## solid Tl(C12H28NP2S2) (C12H28NP2S2 has SMILES CC(C)P(=S)(N=P([S-])(C(C)C)C(C)C)C(C)C), molecular crystal, space group P-1, 2 formula units per primitive cell
rev-vdW-DF2 results
remark: this method missed its lab check on differences between like compounds; this functional's sublimation energies depend on the pseudopotentials
static-lattice sublimation energy: 149.9 kJ/mol
solid-to-gas enthalpy change at 298 K: 146.5 kJ/mol
static sublimation energy without molecular relaxation: 167.1 kJ/mol
conformational energy change from the in-crystal to the relaxed gas-phase geometry: -17.2 kJ/mol

## the sublimation Ga2(CH2SiMe3)4(OSiMe3)2(s) → Ga2(CH2SiMe3)4(OSiMe3)2(g) (CH2SiMe3 has SMILES C[Si](C)(C)[CH2-]), molecular crystal, space group P-1, 2 formula units per primitive cell, hypothetical packing copied from the In analogue
PBE0-D4//rev-vdW-DF2 results
remark: the same calculation in rev-vdW-DF2 missed its lab check on differences between like compounds
static-lattice sublimation energy: 141.1 kJ/mol
sublimation enthalpy at 298 K from the static energy with a −2RT correction: 136.2 kJ/mol
ΔE_disp (D4 part of the static sublimation energy): 167.3 kJ/mol

## solid Fe(C13H12O) (C13H12O has SMILES [O-]C(CC[c-]1cccc1)=C1C=CC=C1), molecular crystal, space group P21/c, 4 formula units per primitive cell
rev-vdW-DF2 results
remark: this method missed its lab check on differences between like compounds; this functional's sublimation energies depend on the pseudopotentials
static-lattice sublimation energy: 113.3 kJ/mol
sublimation enthalpy at 298 K from the static energy with a −2RT correction: 108.4 kJ/mol
static sublimation energy without molecular relaxation: 115.3 kJ/mol
conformational energy change from the in-crystal to the relaxed gas-phase geometry: -2.0 kJ/mol

## solid Tm(C17H29)2(BH4) (C17H29 has SMILES CC(C)(C)c1cc(C(C)(C)C)[c-](C(C)(C)C)c1), molecular crystal, space group C2/c, 2 formula units per primitive cell
r2SCAN+rVV10//rev-vdW-DF2 results
remark: the same calculation in rev-vdW-DF2 missed its lab check on differences between like compounds
static-lattice sublimation energy: 165.5 kJ/mol
sublimation enthalpy at 298 K from the static energy with a −2RT correction: 160.5 kJ/mol